formula & case & theory & remark & energy relative to AbC AccA stacking [meV per unit cell] \\
\hline
bilayer of GaSe-type GaInS2 (S-In-Ga-S from the bottom) on ZrS2 in AbC CbbC stacking & site letters run upward, cations lowercase and anions uppercase, layers constrained to equal in-plane lattice constants & HSE06-D3(BJ) on r²SCAN+rVV10 geometries & not checked against measurements; sensitive to the layer spacing, which this method didn't relax & 106.87 \\